Computed values

## ScRhNiZn (F-43m)
LAK results
average electron speed at the Fermi level: 3.393 10⁵ m/s

## InAlO3 (C2/m)
rVV10 results
volume per atom: 12.0 Å3/atom

## NbBSe (R-3m), uniaxial [1-100] strain of -0.75%
rVV10 results
theoretical band-gap energy: 0.00 eV

## Mo2IrRh (P4/mmm), +2.4% biaxial strain parallel to (001)
r²SCAN-L results
theoretical band-gap energy: 0.00 eV